- AlWReO8 (P2/m, No. 10): NEVPT2 ⁴A2→⁴T2 transition energy of Cr³⁺ 1.89 eV, Cr³⁺ ⁴T1(F) band energy 2.96 eV
- Na3Sc(BO3)2 (P21/c): NEVPT2 ⁴A2→⁴T2 transition energy of Cr³⁺ 1.93 eV, Cr³⁺ ⁴T1(F) band energy 2.93 eV
- FrGaF4 (P4/nmm): NEVPT2 ⁴A2→⁴T2 transition energy of Cr³⁺ 1.71 eV, Cr³⁺ ⁴T1(F) band energy 2.87 eV
- Ba2ScO2(BO3) (Pnma, No. 62): NEVPT2 ⁴A2→⁴T2 transition energy of Cr³⁺ 1.85 eV, Cr³⁺ ⁴T1(F) band energy 2.85 eV
- AlAsO4 (Pnma, No. 62): NEVPT2 ⁴A2→⁴T2 transition energy of Cr³⁺ 2.01 eV, Cr³⁺ ⁴T1(F) band energy 3.17 eV